Formula; Case; Theory; Remark; Reacting H···I separation at the transition state [Å]; Reacting Hf···O separation at the transition state [Å]; Reacting O···H separation at the transition state [Å]; Reacting Hf···I separation at the transition state [Å]
amorphous HfO2 with 6.7 OH per nm²; "reaction [C4H10O3P]H* + HfI4 → [C4H10O3P]HfI3* + HI at a full inhibitor layer of butylphosphonic acid (bound by BuPO3H2 + OH* → PC4H10O3* + H2O; 3.3 per nm²), 1.19 nm² cell"; r²SCAN+rVV10; one patch of a glass that a learned potential made; 1.79; 2.15; 1.41; 3.10